When dissociation of adsorbed SiCl2OC(CH3)(CHC(CH3)(O)) into adsorbed SiClOC(CH3)(CHC(CH3)(O)) and an adsorbed Cl atom on the Si-terminated (111) surface of NiSi2 is calculated with RPBE//rev-vdW-DF2 (remark: not checked against measurements), the ΔE of reaction with adsorbates at infinite separation is -0.04 eV.